First-principles data

We ran B3LYP-D4/C-PCM on the second intermediate in the aqueous cleavage of the Si-N bond of Si(NH2)2F-NHSiH3 (a cluster model of silicon nitride) by HF with H3O⁺ (3 further explicit waters, etchant at 1 mol/L, its parts already together, associative path; at this point: adduct) and found that its Si(central)–N(leaving) bond length is 1.766 Å, its new Si–O bond length is 1.875 Å and its ∠(new bond, bond to LG) is 178 degrees.
We ran B3LYP-D4/C-PCM on the third intermediate in the aqueous cleavage of the Si-N bond of Si(NHSiH3)2F-NHSiH3 (a cluster model of silicon nitride) by water (helped by H2PO4⁻) (3 further explicit waters, etchant at 1 mol/L, associative path; at this point: adduct) and found that its Si(central)–N(leaving) bond length is 1.756 Å, its new Si–O bond length is 1.687 Å and its ∠(new bond, bond to LG) is 118 degrees.
We ran B3LYP-D4/C-PCM on the fourth transition state in the aqueous cleavage of the Si-N bond of Si(SiH3)(NH2)2-NHSiH3 (a cluster model of silicon-rich nitride) by HF2⁻ (3 further explicit waters, etchant at 1 mol/L, associative path; at this point: H transfer) and found that its Si(central)–N(leaving) bond length is 2.085 Å and its imaginary-mode frequency ν_i (magnitude) is 951 cm^-1.
We ran B3LYP-D4/C-PCM on the first transition state in the aqueous cleavage of the Si-N bond of Si(NHSiH3)2(OH)-NHSiH3 (a cluster model of silicon nitride) by HF with H3PO4 (3 further explicit waters, etchant at 1 mol/L, its parts already together, associative path; at this point: Si-O forms) and found that its Si(central)–N(leaving) bond length is 1.708 Å, its imaginary-mode frequency ν_i (magnitude) is 91 cm^-1, its Si-O distance (forming bond) is 2.315 Å and its attack angle relative to the bond to the leaving group is 82 degrees.
When the first intermediate in the cleavage of the Si–N bond of the SiCN cluster model Si(NH2)3-NHCH3 by H3PO4 in aqueous solution (3 further explicit waters, etchant at 1 mol/L, associative path; at this point: adduct) is calculated with B3LYP-D4/C-PCM, the Si(central)–N(leaving) bond length is 1.974 Å, the new Si–O bond length is 1.680 Å and the ∠(new bond, bond to LG) is 86 degrees.
When the first transition state in the aqueous cleavage of the Si-N bond of Si(OH)3-NHSiH3 (a cluster model of silicon nitride) by HF with H3PO4 (3 further explicit waters, etchant at 1 mol/L, its parts already together, associative path; at this point: Si-F forms) is calculated with B3LYP-D4/C-PCM, the Si(central)–N(leaving) bond length is 1.873 Å, the imaginary-mode frequency ν_i (magnitude) is 252 cm^-1, the Si-F distance (forming bond) is 2.346 Å and the attack angle relative to the bond to the leaving group is 173 degrees.
When the third intermediate in the aqueous cleavage of the Si-N bond of Si(NH2)2F-NHSiH3 (a cluster model of silicon nitride) by water (helped by H2PO4⁻) (3 further explicit waters, etchant at 1 mol/L, associative path; at this point: adduct) is calculated with B3LYP-D4/C-PCM, the Si(central)–N(leaving) bond length is 1.760 Å, the new Si–O bond length is 1.677 Å and the ∠(new bond, bond to LG) is 119 degrees.
We ran B3LYP-D4/C-PCM on the second transition state in the aqueous cleavage of the Si-N bond of Si(NH2)3-N(CH3)SiH3 (a cluster model of SiCN) by water (helped by H3PO4) (3 further explicit waters, etchant at 1 mol/L, associative path; at this point: 2 H transfers) and found that its Si(central)–N(leaving) bond length is 1.762 Å and its imaginary-mode frequency ν_i (magnitude) is 636 cm^-1.
We ran B3LYP-D4/C-PCM on the second transition state in the aqueous cleavage of the Si-N bond of Si(OSiH3)2(NH2)-NHSiH3 (a cluster model of silicon oxynitride) by water (3 further explicit waters, in pure water, associative path; at this point: 2 H transfers) and found that its Si(central)–N(leaving) bond length is 1.906 Å and its imaginary-mode frequency ν_i (magnitude) is 814 cm^-1.
When the second intermediate in the aqueous cleavage of the Si-N bond of Si(NH2)2(OH)-NH2 (a cluster model of silicon nitride) by F⁻ (3 further explicit waters, etchant at 1 mol/L, associative path; at this point: adduct) is calculated with B3LYP-D4/C-PCM, the Si(central)–N(leaving) bond length is 2.043 Å, the new Si–F bond length is 1.723 Å and the ∠(new bond, bond to LG) is 176 degrees.
We ran B3LYP-D4/C-PCM on the fourth transition state in the aqueous cleavage of the Si-N bond of Si(OH)3-NHSiF3 (a cluster model of silicon nitride) by H3PO4 (3 further explicit waters, etchant at 1 mol/L, associative path; at this point: Si-N breaks and 2 H transfers) and found that its Si(central)–N(leaving) bond length is 2.431 Å and its imaginary-mode frequency ν_i (magnitude) is 140 cm^-1.
When the first transition state in the aqueous cleavage of the Si-N bond of Si(NH2)2F-NHSiH3 (a cluster model of silicon nitride) by HO2⁻ (keeping its O-O bond) (3 further explicit waters, etchant at 1 mol/L, associative path; at this point: Si-O forms) is calculated with B3LYP-D4/C-PCM, the Si(central)–N(leaving) bond length is 1.709 Å, the imaginary-mode frequency ν_i (magnitude) is 50 cm^-1, the Si-O distance (forming bond) is 2.796 Å and the attack angle relative to the bond to the leaving group is 78 degrees.
We ran B3LYP-D4/C-PCM on the first transition state in the aqueous cleavage of the Si-N bond of Si(OH)3-NHSiH3 (a cluster model of silicon nitride) by HF with HCl (3 further explicit waters, etchant at 1 mol/L, its parts already together, associative path; at this point: Si-F forms and H transfer) and found that its Si(central)–N(leaving) bond length is 1.884 Å, its imaginary-mode frequency ν_i (magnitude) is 211 cm^-1, its Si-F distance (forming bond) is 2.328 Å and its attack angle relative to the bond to the leaving group is 172 degrees.
We ran B3LYP-D4/C-PCM on the second transition state in the aqueous cleavage of the Si-N bond of Si(NH2)3-NHSiH3 (a cluster model of silicon nitride) by two HF (3 further explicit waters, etchant at 1 mol/L, its parts already together, associative path; at this point: 2 H transfers) and found that its Si(central)–N(leaving) bond length is 1.730 Å and its imaginary-mode frequency ν_i (magnitude) is 912 cm^-1.
When the second intermediate (IM2) in the aqueous-phase, H2SO4-promoted hydrolysis of the Si-N bond of silicon nitride modeled as the cluster Si(OH)3-NH2 (3 further explicit waters, etchant at 1 mol/L, its parts already together, associative path; at this point: adduct) is calculated with B3LYP-D4/C-PCM, the Si(central)–N(leaving) bond length is 1.985 Å.
We ran B3LYP-D4/C-PCM on the first intermediate on the Si–N cleavage pathway for HF2⁻ attack on the SiN_x model cluster Si(NH2)(OH)2-NHSiH3 in water (3 further explicit waters, etchant at 1 mol/L, associative path; at this point: adduct) and found that its Si(central)–N(leaving) bond length is 1.734 Å, its new Si–F bond length is 1.720 Å and its ∠(new bond, bond to LG) is 90 degrees.